crystal; space group; theory; remark; enthalpy of mixing ΔH_mix from the C2 end members TiNiAl6 and TaNiAl6 [meV per atom]
monoclinic Al18Ni3TaTi2; C2; TM; doubtful: it includes the strain energy of another functional's geometry; 0.616